compound	space group	method	remark	enthalpy of formation [eV per atom]
TiW$_2$C$_3$	Cm, monoclinic	optB86b-vdW	doubtful: it includes the strain energy of another functional's geometry	-0.21
HfZnN$_2$	I$\bar{4}$2d, tetragonal	PET-OMat-S (machine-learned potential)	-	-0.98
CoCu$_2$SiSe$_4$	Fmm2, orthorhombic	OFR2	doubtful: it includes the strain energy of another functional's geometry	-0.28
W2PtAg	Amm2	PBEsol	-	0.31
AlB$_3$N$_2$As$_2$	Cmm2, orthorhombic	PBEsol	-	-0.05
Sn$_3$Co$_2$	P$\bar{3}$m1, trigonal	SevenNet-l3i5 (machine-learned potential)	-	-0.01
CaGeP2	I-42d	PBEsol	-	-0.54
AgLi$_3$Cl$_4$	R3m, rhombohedral	HSE06	-	-1.62
ZrWSi$_2$	Imm2, orthorhombic	HSE06	-	-0.22
Co5As	Cmmm	PBEsol	-	-0.03
Y4PAsBiSb	P2/m	r2SCAN	-	-1.54
V$_2$Zr$_2$C$_3$Si	Imm2, orthorhombic	r2SCAN	-	-0.30